Calculated properties

Compound & Symmetry & System & Method & Remark & Result \\
\hline
gaseous Ni(NH2)2 & - & name: diamidonickel & G0W0@ωB97X-D3(BJ)//ωB97X-D3(BJ) & not checked against measurements & electron binding energy of occupied level 13, numbered downward from the highest with degenerate levels taken together 14.4 eV; electron binding energy of occupied level 14, numbered downward from the highest with degenerate levels taken together 15.2 eV; electron binding energy of occupied level 15, numbered downward from the highest with degenerate levels taken together 15.8 eV; electron binding energy of occupied level 16, numbered downward from the highest with degenerate levels taken together 15.9 eV; electron binding energy of occupied level 17, numbered downward from the highest with degenerate levels taken together 16.0 eV; electron binding energy of occupied level 18, numbered downward from the highest with degenerate levels taken together 25.5 eV \\
the second intermediate in the aqueous cleavage of the Si-N bond of Si(NH2)2(OH)-NHSiH3 (a cluster model of silicon nitride) by F⁻ & - & 1 further explicit water, etchant at 1 mol/L, associative path; at this point: adduct & ωB97M-V/SMD//B3LYP-D4 & - & Si-N WBO (bond to leaving group) 0.34; IAO partial charge of the central Si 1.80 e; IAO partial charge of the leaving nitrogen atom -0.98 e; Wiberg bond order (WBO) of the new silicon–fluorine bond 0.49 \\
GaAs(110) with a single OH on each outermost Ga and a single H on each outermost As & - & recoil ejection of AsH from the surface, 1.35 nm² cell, 0 K, initial velocity along the outward normal given to the whole AsH unit, which is anchored by 3 As-Ga bonds and whose As sits 2.08 Å below the top atom & r2SCAN meta-GGA & not checked against measurements & E_removal (neutral AsH to infinite separation, unrelaxed) 5.34 eV \\
gas-phase reaction Cu(acac)2 + SiHCl3 → Cu(SiCl3)(acac) + Hacac & - & Hacac: acetylacetone (enol), acac: acetylacetonate & ωB97M-V//ωB97X-D3(BJ) & not checked against measurements & enthalpy change from reactants to products at 298 K 105.7 kJ mol⁻¹; reaction Gibbs energy Δ_rG at 100 °C and 1 bar 93.7 kJ mol⁻¹; reaction Gibbs energy Δ_rG at 200 °C and 1 bar 91.0 kJ mol⁻¹; reaction Gibbs energy Δ_rG at 300 °C and 1 bar 88.4 kJ mol⁻¹; reaction Gibbs energy Δ_rG at 400 °C and 1 bar 85.9 kJ mol⁻¹ \\
polar orthorhombic HfO2 & Pca21, #29 & Ti on the Hf site (Ti_Hf), charge +2, spin 1, about C1 symmetry, nucleus: O with 3 Hf at 2.02 to 2.22 Å, 2.66 Å from the atom with the most spin & HSE06 hybrid DFT & a lower, rearranged state exists; the electron may be partly the host's own & site-projected net spin of p character (PAW sphere) 0.053 electrons \\
the reaction CH3OH* → CH3* + OH* on Rh(211) precovered with 1.7 hfac per nm² & - & 1.78 nm² cell, hfac: hexafluoroacetylacetonate & harmonic transition-state theory on rev-vdW-DF2 & this method missed its lab check on clean surfaces' barriers; the layer has a lower arrangement that the search missed; the search may have missed a lower arrangement of the layer & log10 of the forward rate constant in s⁻¹ at 200 °C -1.4; log10 of the forward rate constant in s⁻¹ at 300 °C 1.2; log10 of the forward rate constant in s⁻¹ at 400 °C 3.1; log10 k_b (s⁻¹ per site, unit coverages) at 300 °C -5.1 \\
SiH2I2* → SiHI2* + H* on Ni/Si-terminated NiSi(111) with 0.6 iPr-dad per nm² & - & 1.54 nm² cell, iPr-dad: 1,4-diisopropyl-1,4-diazabutadiene & RPBE//rev-vdW-DF2 & not checked against measurements; an adsorbed state may be short-lived & ΔE_r (each adsorbed species calculated separately) -0.41 eV \\
am-InGaZnO4 & - & In atom (neighbours O at 2.11, 2.13, 2.17 and 2.23 Å; H at 1.79 Å; nearest metal Zn at 3.02 Å; 1.79 Å from the defect) at an O vacancy with one H 2.3 Å away (charge -1; as H on metal; the missing O was bonded to 3 In and 1 Ga; the metals nearest to the vacant site are In at 1.9 Å, In at 1.9 Å, Ga at 2.1 Å, In at 2.6 Å and Ga at 3.6 Å) & HSE06 ΔSCF on r²SCAN geometries & not checked against measurements; a learned potential made the glass; it may ionize in a larger cell; metals trap two of the electrons, and in HSE06 such forms are almost never as stable as charge +1; without the cell's charged background, about 0.2 eV higher per unit of positive charge & ΔBE(In 3d) relative to the In mean in the defect-free film 0.22 eV \\
m-ZrO2 & - & N–Ca defect pair (N_O–Ca_Zr), q = +3, 3-fold coordinated O site, host O–Zr bond lengths 2.05–2.16 Å & r2SCAN meta-GGA & such values missed their lab check & initial-state O 1s core-level binding energy shift relative to the pristine crystal for an atom 4.6 Å from the defect center 0.78 eV; initial-state O 1s core-level binding energy shift relative to the pristine crystal for an atom 5.5 Å from the defect center 0.88 eV \\
one hydrogen atom introduced into the amorphous Ti42C17N41 structure & - & in one cell, at the highest saddle of the easiest endless path, with nearby atoms C 1.11, Ti 1.81, C 1.85 Å away & r2SCAN meta-GGA & a learned potential made the glass & ν_imag of H, frozen host, lowest of three modes 207 cm-1; H vibrational frequency (host atoms fixed, middle of three modes) 1511 cm-1; vibration frequency of the stiffest of the three hydrogen modes in a static host 2752 cm-1 \\
aqueous reaction [Sr(H3SiO4)(H2O)6]+ + H2O ⇄ [Sr(H3SiO4)(OH)(H2O)6] + H+ & - & ligand, in any protonation state: silicate & LC-ωPBE-D3(BJ)/SMD//B3LYP-D4 with no outer waters and a literature proton hydration energy & the same calculation in ωB97M-V/SMD missed its lab check; the method's mean absolute error on like measurements is 4.1 log units & acid dissociation constant (pKa) at 25 °C 17.9 \\
ZnO & - & Mg–Al defect pair (Mg_Zn–Al_Zn), charge +1, Cs symmetry, local vibrational mode: the 7th highest of 9, in a phonon gap & r2SCAN meta-GGA & - & kinetic energy distribution (KED) fraction for the Mg atom in the defect 0.34; fractional contribution to the mode kinetic energy from a Zn atom in the neighbourhood of the defect 0.07; mode kinetic energy fraction on O at 1.96 Å from the defect's Mg 0.07; fractional contribution to the mode's kinetic energy from the larger contributor of 2 oxygen atoms 1.95 Å from the defect's magnesium 0.04; mode kinetic energy fraction on O at 1.79 Å from the defect's Al 0.04; mode kinetic energy fraction on O at 1.95 Å from the defect Mg atom (lower value of 2 such neighbors) 0.03 \\
HfO2 (Pca2₁) doped with Ti at 12.5% of the cation sublattice & - & Hf28Ti4O64 SQS (one configuration), (111) film strained biaxially by +2%, collective polarization reversal with role reversal of polar and spacer layers & r²SCAN+rVV10 & this method missed its lab check; real films switch at far lower fields & homogeneous-switching coercive field from the path's steepest slope, forward 7.9 MV/cm; E_c,int from the path's maximum slope, backward direction 7.5 MV/cm \\
amorphous In-Ga-O with In:Ga = 2:1 & - & O atom (bonded to 4 In at 2.19 to 2.30 Å), pristine, quenched model 3 & HSE06 on r²SCAN geometries & such values missed their lab check; a learned potential made the glass & ¹⁷O quadrupole coupling constant (C_Q) 1.82 MHz \\
ZrC & Fm-3m & Li on Zr's site, rich limits set by the pure elements or spontaneous vacancies, ignoring other compounds & r2SCAN meta-GGA & not checked against measurements & Li impurity formation energy in the Zr-rich limit, referenced to bulk Li 5.32 eV; Li impurity formation energy in the C-rich limit, referenced to bulk Li 4.18 eV \\
wurtzite AlN & P63mc & Ti on Al's site next to Zn on Al's site, charge -1, spin 1/2, about Cs symmetry, nucleus: Al with 4 N at 1.87 to 1.91 Å, 3.19 Å from the atom with the most spin, mean of 2 alike & r²SCAN on HSE06 geometries & - & quadrupole coupling constant C_Q(²⁷Al) -2.76 MHz; spin density integrated over the atom's Voronoi cell 0.008 electrons \\
diffusion of the interstitial B along the Σ5 (310)[001] symmetric tilt grain boundary in CsCl-type RhAl & - & - & RPBE & not checked against measurements & diffusion barrier along [001] 0.87 eV; diffusion barrier along [1-30] 2.96 eV; minimum migration barrier over directions, relative to the bulk value 0.28 eV; migration barrier in the easiest direction minus the bulk's, plus the segregation energy -3.72 eV \\
bare C54-TiSi2(001) & - & surface Ti atom (bonded to 8 Si, and to Cl and W of the adsorbate; level with the adsorbate-free surface's top heavy atom; one of 2 alike) beside intact adsorbed WCl5, coverage 0.64 per nm² & PBEsol ΔSCF on r²SCAN+rVV10 geometries & its lab check passed, but had no case like this; the thin slab distorts; the surface is metastable, as it has a lower form; its calibration, in a metal, may not carry over; at best metastable, as a reacted form is lower & Ti 2p3/2 binding energy (referenced to the Fermi level, calibrated to one measured line) 453.98 eV \\
α-Al2O3 & R-3c, #167 & Mg–C defect pair (Mg_Al–C_Al), charge +1, spin 1/2, about C1 symmetry, nucleus: Al with 6 O at 1.86 to 1.96 Å, 1.91 Å from the atom with the most spin & DD-PBE0 on HSE06 geometries & the isotropic part lacks core polarization & a_iso(²⁷Al) -16.4 MHz; ²⁷Al dipolar hyperfine coupling b (A_∥ = a_iso + 2b) 1.14 MHz \\
4H-SiC & - & Mg–C defect pair (Mg_Si–C_Si), 4H polytype, charge -2, C1 symmetry, local vibrational mode: the 4th highest of 4, mostly of atoms other than the defect's C, in a phonon gap & r2SCAN meta-GGA & its lab check passed, but had no case like this & harmonic frequency 652 cm-1; harmonic vibrational wavenumber after ¹²C → ¹³C isotopic substitution of the defect's C 651 cm-1 \\
WSi2 & I4/mmm, #139 & F trapped at a vacancy of Si, F neighbouring 1 W and 4 Si, vacancy creation included, F from HF precursor giving off H2, Si removed to its elemental phase & r²SCAN+rVV10 on rescaled r²SCAN geometries & not checked against measurements; vacancy energies converge slowly with the cell's size in this crystal & heat of solution without zero-point correction 3.33 eV; solution energy including r2SCAN zero-point energy 3.26 eV \\
single Cr atom adsorbed on Nb(110) & - & - & DFT (PBEsol) & the same calculation in r2SCAN+rVV10 missed its lab check on metal adatoms & adsorption energy referenced to the isolated gas-phase atom (negative if bound) -3.146 eV \\
(101) surface of α-cristobalite SiO2 with 4.9 Q³ silanols/nm² & - & band of the O-H stretch of weakly hydrogen-bonded OH bonded to Si (one mode per cell) at the reacting site after the step O-H* + Hf(OiPr)4 → O-Hf(OiPr)3* + iPrOH, 1.6 nm² supercell & r²SCAN+rVV10 & such values missed their lab check in r2SCAN+rVV10; the product may have lower forms; rough for a hydrogen-bonded group & anharmonic frequency (Morse estimate) 3551 cm-1 \\
Ni2Al3 growth by thermal ALD on aluminum-terminated Ni2Al3(10-11) from nickel acetylacetonate, Ni(acac)2, then Al(CH3)3 and finally H2 & - & doses: 10 Pa for 2 s then 100 Pa for 10 s then 100 Pa for 10 s, with 5 s purges, acac: acetylacetonate & a mean-field microkinetic model on r²SCAN+rVV10//rev-vdW-DF2 (worse than guessing on published processes) & this model missed its lab check; the precursor already loosens a ligand as it lands; the model has no sink for the precursor's carbon, so any that stays limits growth; saturation is unsure, as dense layers rebuild the surface; no growth of Ni2Al3, with solid C favoured; that may be false, as this functional puts deposition too far uphill; not yet steady & net areal density of Al atoms added per cycle at 200 °C 0.00 atoms/nm²; net areal density of Ni atoms added per cycle at 200 °C 0.00 atoms/nm² \\